## SnSc2MgO6 [R3], point defect Cu(Mg), 1 of 4 replaced
DFT (r2SCAN) results
a-axis lattice constant: 5.294 Å
c-axis length: 14.22 Å
mean distance between the dopant and its 6 nearest neighbours: 2.141 Å
atomic volume change ΔΩ/Ω0: 0.078 %

## Hf2TaGe6 [C222], (001) surface, 6.9 Å film
DFT (r2SCAN) results
average distance from each atom to its closest neighbor: 2.722 Å
extent of the slab's atomic coordinates along the surface normal: 4.693 Å
shortest interatomic distance d_min: 2.701 Å

## Al5Cu2NiCoRu [Amm2]
DFT (r2SCAN) results
theoretical density: 6.409 g cm⁻³
average distance from each atom to its closest neighbor: 2.509 Å
a-axis lattice constant: 2.990 Å
unit-cell parameter b: 4.074 Å
c-axis length: 20.45 Å
mean bond length at the Ni site for 8-fold coordination: 2.519 Å

## BiRh2Ba3O9 [P-3m1], point defect C(i)^{×}, 30-atom cell, chemical potentials of the pure elements
MACE-MPA-0 (machine-learned potential) results
E_f: -1.34 eV

## ZrZn2F8 [C2/m], (001) facet, film thickness 8.5 Å
hybrid DFT (HSE06) results
theoretical smallest direct gap: 7.236 eV

## Y2Rh2Au [P4/mbm], (100) surface, 3.6 Å film
DFT-PBEsol results
surface formation energy: 1.48 J/m2

## ZrCaAs2O8 [C2/m]
DFT (r2SCAN) results
B0: 60 GPa

## Cu2Ag2Co3 [I4mm], (100) facet, film thickness 6.6 Å
DFT (r2SCAN) results
remark: doubtful: it includes the strain energy of another functional's geometry
surface formation energy: 1.63 J/m2